Computed values

La2Zn3AlGe4 [P-4m2]; DFT-r2SCAN; distance between the nearest zinc and germanium atoms 2.46 angstrom; distance between the nearest aluminum and germanium atoms 2.60 angstrom; distance between the nearest lanthanum and germanium atoms 3.25 angstrom
Ba2Sr2Ca15 [R-3m]; DFT-r2SCAN; nearest-neighbour Ca–Ca distance 3.73 angstrom; nearest-neighbour Sr–Sr distance 3.85 angstrom; distance between the nearest barium and strontium atoms 4.55 angstrom
BaLa2Co3O9 [P-1]; r²SCAN+U; distance between the nearest cobalt and oxygen atoms 1.81 angstrom; distance between the nearest lanthanum and oxygen atoms 2.46 angstrom; distance between the nearest barium and oxygen atoms 2.69 angstrom
Pu3Br3F5 [P-62m]; r²SCAN+rVV10; distance between the nearest plutonium and fluorine atoms 2.37 angstrom; distance between the nearest plutonium and bromine atoms 2.89 angstrom